DFT results

Calculations on the Br_Se defect in cubic palladium diselenide (1 of 16 replaced) with PET-OMat-S (machine-learned potential) yield a substitutional energy of 0.4 eV.

Calculations on In substituting for Si in SiGe (P-6m2) (1 in 18) with DFT-r2SCAN (remark: doubtful: it includes the strain energy of another functional's geometry) yield a substitutional energy of 0.9 eV.

Calculations on the Hf_Zr defect in tin zirconium titanium oxide Sn2ZrTiO6 (R3m, No. 160) (1 of 4 replaced) with PET-OMat-S+D3(BJ) (machine-learned potential) yield a substitutional energy of -0.4 eV.

Calculations on the N_O defect in bismuth oxysulfide (I4/mmm, No. 139) (1 of 10 replaced) with SevenNet-l3i5 (machine-learned potential) yield a substitutional energy of 3.7 eV.

With PET-OMat-S (machine-learned potential), we obtain for the Cu_Ti defect (site 1 of 2) in hafnium zirconium titanium sulfide HfZrTi2S8 (Pm, No. 6) (1 of 4 replaced) a substitutional energy of 4.8 eV.

Calculations on the Sn_Sc defect in gold scandium oxide AuScO2 (R-3m, No. 166) (1 of 7 replaced) with MACE-MPA-0 (machine-learned potential) yield a substitutional energy of 4.7 eV.

Calculations on N substituting for O (site 4 of 6) in La3YO6 (P3m1) (1 in 18) with SevenNet-l3i5 (machine-learned potential) yield a substitutional energy of 5.3 eV.

With DFT-PBEsol, we obtain for the In_Al defect (site 3 of 5) in intermetallic NiCuAl5 (R3m, No. 160) (1 of 20 replaced) a substitutional energy of 0.8 eV.

Calculations on the Br_S defect in Hf2SSe2Te (P3m1, No. 156) (ε_biaxial = +1.2%, strain plane (0001) in the ordered-cell basis, doping level 1/4) with PET-OMAD-S (machine-learned potential) (remark: doubtful: it includes the strain energy of another functional's geometry) yield a substitutional energy of 0.3 eV.

With DFT-PBEsol, we obtain for the Ag_V defect in B2 MnV (1 of 16 replaced) a substitutional energy of 3.1 eV.

With DFT-r2SCAN, we obtain for Ga substituting for Ge in Ge3SiO8 (R-3) (1 in 6) a substitutional energy of 0.7 eV.

With DFT-PBEsol, we obtain for the Bi_Ge defect (site 1 of 4) in ordered Sn0.125Si0.375Ge0.5 (P1, No. 1) (1 of 16 replaced) a substitutional energy of 1.2 eV.

With MACE-MPA-0 (machine-learned potential), we obtain for Te substituting for As (site 2 of 3) in Ca2Be4As3P (P1) (1 in 15) a substitutional energy of 0.4 eV.

With PET-MAD-S 1.6 (machine-learned potential), we obtain for the As_S defect (next to 3 Mo) in TiMoS2Se2 (P3m1, No. 156) (1 of 8 replaced) (remark: doubtful: it includes the strain energy of another functional's geometry) a substitutional energy of 1.5 eV.

With DFT-PBEsol, we obtain for the As_Sb defect in calcium zinc antimonide CaZn2Sb2 (P-3m1, No. 164) (1 of 12 replaced) a substitutional energy of -0.4 eV.

Calculations on the O_N defect (next to 4 Ge) in ordered Sn0.5Ge2.5N4 (R-3m, No. 166) (1 of 16 replaced) with PBE+D3 (remark: doubtful: it includes the strain energy of another functional's geometry) yield a substitutional energy of -1.6 eV.

Calculations on the Mn_Nb defect (3-fold site) in tantalum niobium carbide Ta2Nb2C3 (R3m, No. 160) (1 of 8 replaced) with r2SCAN+rVV10 yield a substitutional energy of 1.0 eV.

Calculations on the P_Se defect in ordered CdTe0.75Se0.25 (P-43m, No. 215) (1 of 4 replaced) with MACE-MPA-0 (machine-learned potential) yield a substitutional energy of 1.1 eV.

Calculations on the Au_Sn defect (site 2 of 2) in lead tin oxide PbSn2O3 (P2_1/m, No. 11) (1 of 8 replaced) with MACE-MPA-0 (machine-learned potential) (remark: doubtful: it includes the strain energy of another functional's geometry) yield a substitutional energy of 2.6 eV.

Calculations on the Zn_Cu defect (site 1 of 2) in famatinite-type Cu3SbSe4 (1 of 12 replaced) with DFT-PBEsol yield a substitutional energy of -0.6 eV.

Calculations on the N_C defect (site 1 of 2) in zirconium aluminum carbide Zr5Al2C3 (R-3m, No. 166) (1 of 9 replaced) with DFT-PBEsol (remark: doubtful: it relaxed to a cell whose proportions differ from the given one's by over 8%) yield a substitutional energy of -2.2 eV.

With DFT-PBEsol, we obtain for Ta substituting for Nb in L12 NbCo3 (Pm-3m) (1 in 8) a substitutional energy of -0.2 eV.

With DFT (LDA), we obtain for Sb substituting for Sn (site 4 of 4) in Sn2S3Se (P3m1) (1 in 12) (remark: doubtful: it includes the strain energy of another functional's geometry) a substitutional energy of 0.9 eV.

Calculations on B replacing Zn (next to 4 S) in CdZnSSe (R3m) (1 out of 8) with SevenNet-l3i5+D3(BJ) (machine-learned potential) yield a substitutional energy of 2.3 eV.

Calculations on the Al_Sn defect (4-fold site) in tin nitride (I4_1/amd, No. 141) (1 of 12 replaced) with DFT-PBE (remark: doubtful) yield a substitutional energy of -1.0 eV.

Calculations on vanadium on a lattice site in hexagonal close-packed titanium (1 of 36 replaced) with DFT-r2SCAN yield a substitutional energy of 0.6 eV.

With DFT-r2SCAN, we obtain for the Se_P defect in β-BaZn2P2 (1 of 10 replaced) a substitutional energy of -0.3 eV.

Calculations on the Ti_In defect in copper indium fluoride CuInF4 (C2/m, No. 12) (1 of 5 replaced) with RPBE (remark: doubtful: it includes the strain energy of another functional's geometry) yield a substitutional energy of -3.6 eV.

With SevenNet-l3i5 (machine-learned potential), we obtain for the O_N defect in germanium nitride (I-43d, No. 220) (1 of 16 replaced) a substitutional energy of -1.1 eV.

Calculations on the P_O defect (next to 3 Mg and 3 Zn) in ordered Mg0.75Zn0.25O (P2_1/m, No. 11) (1 of 16 replaced) with DFT-PBE yield a substitutional energy of 6.8 eV.

With rev-vdW-DF2, we obtain for the Cl_S defect in TaMoS2Se2 (P-6m2, No. 187) (1 of 8 replaced) a substitutional energy of -0.6 eV.

Calculations on Ta substituting for Ti (next to 4 Ge, 2 Si and 6 Ti) in TiVSiGe (Pmm2) (1 in 8) with PET-OMat-S (machine-learned potential) yield a substitutional energy of 0.6 eV.